First-principles data

- In4As3P (space group P-43m), electrons: HSE06 + SOC S at carrier concentration 1e+18 cm⁻³ and T = 300 K -116 μV/K, S at carrier concentration 1e+19 cm⁻³ and T = 300 K -37 μV/K
- HoD3-type TbH3, n-type conduction: HSE06 S at carrier concentration 1e+18 cm⁻³ and T = 300 K -378 μV/K, S at carrier concentration 1e+19 cm⁻³ and T = 300 K -192 μV/K, S at carrier concentration 1e+20 cm⁻³ and T = 300 K -57 μV/K
- Mg4SnGe (space group R-3m), holes: r²SCAN + SOC (remark: The undoped crystal's own electrons and holes change the coefficient by 10 μV/K or more up to 10¹⁹ per cm³ at 300 K, up to 10¹⁹ at 600 K and up to 10²⁰ at 900 K, and the second set's often at heavier doping and lower temperature too. Those values, of which some even have their sign reversed, hang on the gap, and on giving electrons and holes the same relaxation time. r2SCAN usually makes a gap too narrow. HSE06 gives these bands a gap of 0.13 eV) S at carrier concentration 1e+18 cm⁻³ and T = 300 K 16 μV/K, S at carrier concentration 1e+19 cm⁻³ and T = 300 K 161 μV/K, S at carrier concentration 1e+20 cm⁻³ and T = 300 K 91 μV/K, S at carrier concentration 1e+21 cm⁻³ and T = 300 K 32 μV/K
- KLi2As (potassium lithium arsenide) (space group Pmmn), n-type conduction: r²SCAN + SOC S at carrier concentration 1e+18 cm⁻³ and T = 300 K -330 μV/K, S at carrier concentration 1e+19 cm⁻³ and T = 300 K -150 μV/K, S at carrier concentration 1e+20 cm⁻³ and T = 300 K -44 μV/K
- SrMgF4 (space group Cmc21), holes: r²SCAN + SOC (remark: The holes are so heavy that they may hop rather than move in bands, which the calculation assumes) S at carrier concentration 1e+18 cm⁻³ and T = 300 K 800 μV/K, S at carrier concentration 1e+19 cm⁻³ and T = 300 K 602 μV/K, S at carrier concentration 1e+20 cm⁻³ and T = 300 K 404 μV/K, S at carrier concentration 1e+21 cm⁻³ and T = 300 K 205 μV/K
- Sr2Ca2BiSbO (space group I4mm), electrons: HSE06 + SOC S at carrier concentration 1e+18 cm⁻³ and T = 300 K -326 μV/K, S at carrier concentration 1e+19 cm⁻³ and T = 300 K -147 μV/K, S at carrier concentration 1e+20 cm⁻³ and T = 300 K -42 μV/K
- Tl2SiSe3 (space group P-1), holes: r²SCAN + SOC S at carrier concentration 1e+18 cm⁻³ and T = 300 K 555 μV/K, S at carrier concentration 1e+19 cm⁻³ and T = 300 K 358 μV/K, S at carrier concentration 1e+20 cm⁻³ and T = 300 K 175 μV/K, S at carrier concentration 1e+21 cm⁻³ and T = 300 K 56 μV/K
- RbAuBr4 (space group P21/c), holes: r²SCAN + SOC (remark: The undoped crystal's own electrons and holes change the coefficient by 10 μV/K or more up to 10¹⁸ per cm³ at 900 K, and the second set's often at heavier doping and lower temperature too. Those values hang on the gap, and on giving electrons and holes the same relaxation time. r2SCAN usually makes a gap too narrow. HSE06 gives these bands a gap of 2.38 eV; The holes are so heavy that they may hop rather than move in bands, which the calculation assumes) S at carrier concentration 1e+18 cm⁻³ and T = 300 K 744 μV/K, S at carrier concentration 1e+19 cm⁻³ and T = 300 K 546 μV/K, S at carrier concentration 1e+20 cm⁻³ and T = 300 K 348 μV/K, S at carrier concentration 1e+21 cm⁻³ and T = 300 K 154 μV/K